## amorphous HfO2 with 6.7 OH/nm², reaction Hf(NO3)4 → Hf(NO3)3* + NO3* at a full inhibitor layer of acetic acid (bound by AcOH + OH* → C2H3O2* + H2O; 6.7 per nm²), less one molecule per cell,, 1.19 nm² periodic slab model
HSE06-D3(BJ)//r2SCAN+rVV10 results
remark: not checked against measurements; one patch of a glass that a learned potential made
reaction energy (from the separated reactants to the adsorbed products): 0.03 eV

## dried a-SiO2 with strained, exposed Si sites and 1.4 free OH/nm², reaction C6H6N* + H2 → aniline + H* at a full inhibitor layer of aniline (bound by aniline → C6H6N* + H*; 1.4 per nm²), 1.45 nm² periodic slab model
optB88-vdW//r2SCAN+rVV10 results
remark: r2SCAN+rVV10 missed its lab check on layers' densities and losses; one patch of a glass that a learned potential made; the slab has a lower form
reaction energy (from the separated reactants to the adsorbed products): 0.58 eV
reaction energy (from the separated reactants to the separated products): 1.27 eV
reaction energy (from the separated reactants to the separated products, with the surface annealed): 1.07 eV
desorption energy of the gaseous product: 0.69 eV

## pristine (100) surface of TiN, reaction MoCl5 → MoCl4* + Cl* at a full inhibitor layer of isopropanol (bound by iPrOH → C3H7O* + ½ H2; 5.0 per nm²), 1.78 nm² periodic slab model
r2SCAN+rVV10 results
remark: not checked against measurements; a product has no bond to the surface, and might desorb
reaction energy (from the separated reactants to the adsorbed products): -2.33 eV